First-principles data

With r2SCAN+rVV10, we obtain for non-polar orthorhombic (Pbcn) HfO2 with Ti on 12.5% of the cation sites (stress-free, one quasi-random Hf28Ti4O64 cell) a volume per cation site of 35.62 Å³. Calculations on yttrium-doped tetragonal ZrO2 (space group P42/nmc) with Y on 6.25% of its cation sites and compensating vacancies on 1.56% of its O sites (in-plane cell vectors of the polar phase's (111) plane scaled by 0% biaxial strain, own orientation of lowest energy, one special quasi-random Zr30Y2O63 cell) with r2SCAN+rVV10 yield a volume per cation site of 33.81 Å³ and a mean in-plane stress (positive if tensile) of 0.6 GPa. Calculations on polar orthorhombic ZrO2 (space group 29) with cation-site Y at 6.25% and compensating O vacancies on 1.56% of the O sublattice (zero pressure, one Zr30Y2O63 SQS) with r2SCAN+rVV10 yield a volume per cation site of 34.25 Å³ and a mean polar displacement of the anions from their fluorite sites of 0.269 Å. With r2SCAN+rVV10, we obtain for wz-Al0.75Sc0.25N with a cation-site Y concentration of 16.7% ((0001) film under 0% biaxial strain, one quasirandom Al28Sc12Y8N48 supercell, lowest of the unconstrained polarization-reversal paths found, 48 f.u. reversed) a volume per cation site (at the transition state) of 24.84 Å³, a c/a ratio (at the transition state) of 1.524 and a theoretical band gap (at the transition state) of 3.06 eV. With r2SCAN+rVV10, we obtain for wurtzite AlN with B on 4.17% of the cation sites ((0001) film at -1% biaxial strain, one quasi-random Al46B2N48 cell) a volume per cation site of 20.03 Å³, a c/a ratio of 1.628, a mean internal parameter u of 0.3788 and a mean in-plane stress (positive if tensile) of -5.2 GPa. With r2SCAN+rVV10, we obtain for polar orthorhombic Hf0.5Zr0.5O2 with Ge substituting for 6.25% of the cations ((111) film under +2% biaxial strain, one quasirandom Hf15Zr15Ge2O64 supercell, lowest of the unconstrained polarization-reversal paths found, 32 f.u. reversed) a volume per cation site (at the transition state) of 33.97 Å³ and a theoretical band gap (at the transition state) of 4.57 eV. Calculations on Hf0.5Zr0.5O2:(Y,Ta) in the polar Pca2₁ phase, on 6.25% and 6.25% of cation sites respectively (zero pressure, single Hf14Zr14Y2Ta2O64 SQS realization, lowest switching path found with all atoms free to move independently, 32 f.u.) with r2SCAN+rVV10 yield a volume per cation site (at the transition state) of 33.75 Å³ and a theoretical band gap (at the transition state) of 4.37 eV. Calculations on ZrO2:(Y,Nb) in the polar Pca2₁ phase, on 6.25% and 6.25% of cation sites respectively ((001) epitaxial film, -2% biaxial strain, alloy modeled by one Zr28Y2Nb2O64 SQS) with r2SCAN+rVV10 yield a volume per cation site of 33.14 Å³, a mean polar displacement of the anions from their fluorite sites of 0.303 Å and a mean in-plane stress (positive if tensile) of -9.5 GPa. With r2SCAN+rVV10, we obtain for ZrO2:(Y,Mo) in the polar Pca2₁ phase, on 12.5% and 6.25% of cation sites respectively (σ = 0, one Zr26Y4Mo2O64 SQS supercell, coherent polarization reversal with polar/spacer layer exchange) a volume per cation site (at the transition state) of 34.74 Å³ and a theoretical band gap (at the transition state) of 2.23 eV. Calculations on wurtzite Al0.75Sc0.25N with Ga on 16.7% of the cation sites ((0001) film at +1% biaxial strain, one quasi-random Al28Sc12Ga8N48 cell) with r2SCAN+rVV10 yield a volume per cation site of 23.01 Å³, a c/a ratio of 1.534, a mean internal parameter u of 0.3929 and a mean in-plane stress (positive if tensile) of 3.3 GPa. With r2SCAN+rVV10, we obtain for polar orthorhombic (Pca21) ZrO2 with Pb on 9.38% of the cation sites and compensating vacancies on 4.69% of the O sites (stress-free, one quasi-random Zr29Pb3O61 cell, uniform polarization reversal with the polar and spacer layers swapping roles) a volume per cation site (at the transition state) of 34.83 Å³ and a theoretical band gap (at the transition state) of 3.33 eV. With r2SCAN+rVV10, we obtain for wz-ZnO with a cation-site Mg concentration of 8.33% (zero pressure, one Zn44Mg4O48 SQS) a volume per cation site of 23.41 Å³, a c/a ratio of 1.607 and a mean internal parameter u of 0.3803.